Computed values

(100) InGaSTe surface (space group Pmn21), 4.1 Å slab by PBE0@PBE -> calculated smallest direct gap 2.017 eV